First-principles data

* Ni3RhSi4 (space group Pm): r2SCAN meta-GGA E_form -0.56 eV atom⁻¹
* Ag2GaAlO4 (space group #164): r²SCAN, harmonic r2SCAN-calculated lowest optical vibrational frequency at Γ (minus sign for imaginary modes) 38 cm-1, ω_max(Γ) (r2SCAN, no LO-TO splitting) 744 cm-1, r2SCAN minimum phonon frequency ω_min over cell-doubling modes (< 0 if imaginary) 20 cm-1, r2SCAN most negative phonon frequency (0 if no imaginary modes) 0 cm-1, ω_max (r2SCAN) 792 cm-1, ⟨ωph⟩ (r2SCAN) 356 cm-1
* Na2Zn2Al (space group #71): r²SCAN, with independent particles extinction coefficient k of the film at 193 nm 1.52, film RI at 193 nm 0.43
* ZrNiIr (space group Imma), (112) surface, no spin: r2SCAN meta-GGA E_surf 2.24 J/m^2
* Zr3NbC4 (space group #221), (100) facet: r2SCAN meta-GGA E_surf 1.60 J/m^2
* Zn3SeS2 (space group #9), start: r²SCAN: GW (G0W0@r²SCAN) calculated electronic band gap 3.31 eV
* orthorhombic SnWO4: r²SCANh calculated direct band gap 2.21 eV, volumetric mass density 7.40 g/cm^3, energy above the convex hull of competing phases 7 meV per atom; vs observed: SnWO4 (β, cubic, P213): band gap 2.6 eV
* InTa3O9 (space group #11): HSE06 hybrid DFT calculated electronic band gap 4.50 eV
* CaNi4P2 (space group #136), (201) facet, no spin: r2SCAN meta-GGA vacuum work function 3.92 eV
* Ga4GeSb2Te (space group #82), temperature: 300: HSE06 hybrid DFT largest eigenvalue of the κl tensor at 300 K (HSE06 + BTE) 13.47 W/m-K, HSE06-BTE average κ_lat at 300 K with no isotope scattering 12.97 W/m-K, HSE06-BTE ratio of four-phonon to total scattering for heat-conducting modes at T = 300 K 9.0 %, phonon mean-free-path at a normalised accumulated thermal conductivity of 0.5 at 300 K (Peierls–Boltzmann equation, HSE06) 130.4 nm, κph(300 K) along a from HSE06 Boltzmann transport calculations 13.47 W/m-K, HSE06 phonon thermal conductivity in the b direction at 300 K from Boltzmann transport theory 13.47 W/m-K
* CdZnSn2Sb4 (space group #82): r²SCAN+rVV10 with the gap of HSE06, with independent particles extinction coefficient k of the film at 193 nm 2.29, film RI at 193 nm 0.97
* Mg30FeVO32 (space group #123), element: Fe: PBEsol+U+V mean Hubbard parameter U from linear-response calculations 6.46 eV, metal–ligand Hubbard ⟨V⟩ (LR) 0.74 eV, d-projected weight at the valence-band maximum (VBM) within PBEsol+U+V 70 %
* Ca3Ag3SiP2 (space group P-62m): r2SCAN meta-GGA shear elastic modulus 42 GPa, E 105 GPa
* Nb3Mo3Al2 (space group #25): r2SCAN meta-GGA shear elastic modulus 88 GPa, E 230 GPa
* Sr2Ti2As2OF2 (space group #139): r2SCAN meta-GGA net spin moment 0.00 μ_B/atom
* Bi2Sn3Te6 (space group #166), (0001) facet: r²SCAN+rVV10 E_surf 0.15 J/m^2